According to r²SCAN, Au2 Ca1 F8 in I422, no. 97 has a one-dimensional rms displacement of Ca atoms at 0 K of 0.050 Å, a one-dimensional rms displacement of Au atoms at 0 K of 0.034 Å and a one-dimensional rms displacement of F atoms at 0 K of 0.066 Å.